Computed values

DFT (r2SCAN) gives an O atom (bonded to 2 Ga and 2 Zn; 3.22 Å from the defect) at an O vacancy holding two H (charge +2; as one H on metal and a hydroxyl; the missing O was bonded to 3 Zn; nearest metals Zn at 1.8 Å, Zn at 2.2 Å, Zn at 2.5 Å, Zn at 3.2 Å and In at 3.7 Å) in a-InGaZnO4 (cooling rate 270 K/ps) (remark: not checked against measurements; a learned potential made the glass; without the cell's charged background, about 0.2 eV higher per unit of positive charge; with the core hole its sign may differ) an initial-state O 1s binding-energy shift (relative to its element's mean in the defect-free film) of -0.12 eV and an initial-state O 1s binding-energy shift (relative to the same atom without the defect) of -0.08 eV.